Calculations on the (010) surface of AgInS2 (Pna21) (16.3 Å film) with DFT-LDA yield an electron affinity of 5.2 eV.